According to r2SCAN, tellurium replacing germanium at the interface between NiGe(001) and Ge(001) (1.03×10¹⁴ per cm²) (remark: the Fermi level reaches a band edge; an idealized interface; this method failed its lab check) has an electron barrier change due to interface doping, Φ<sub>Bn</sub>(doped) − Φ<sub>Bn</sub>(clean) of 0.00 eV.
According to r2SCAN, C_Si at the NiSi(212)/Si(001) interface (0.56×10¹⁴ per cm²) (remark: another sort of site lies lower; an idealized interface; this method failed its lab check) has an electron barrier change due to interface doping, Φ<sub>Bn</sub>(doped) − Φ<sub>Bn</sub>(clean) of -0.01 eV.